Simulation summary

Crystal	Symmetry	System	Functional	Result
Ca1 La2 Zn1	P4/mmm	La_{Ca}×, 32-atom cell	r2SCAN+D3(BJ)	density of states within about 0.4 eV of the Fermi level 1.121 states/eV per atom
C2 Ga1 Nb4 P1	P-6m2	(11-20) face, 4.8 Å film	DFT (r2SCAN)	mean distance to the nearest neighbour 2.228 Å; distance between the film's outermost nuclei 3.780 Å; shortest distance between two atoms 2.062 Å